crystal & functional & remark & E$_d$ (hopping, easiest direction) [eV] \\
\hline
a single Mg adatom on Pt(111) & GGA-PBEsol & the same calculation in r2SCAN+rVV10 missed its lab check on barriers & 0.134 \\